Simulation summary

GW (G0W0@PBEsol) predicts that GaAl2P3 (space group I-4m2) (-1% biaxial strain in the (100) plane) has a calculated band gap of 2.1 eV.
PET-OMAD-S+D3(BJ) (machine-learned potential) predicts that In2SeS (space group R3m, #160) has a lowest optical phonon at the zone centre (negative if imaginary) of 54.60 cm⁻¹.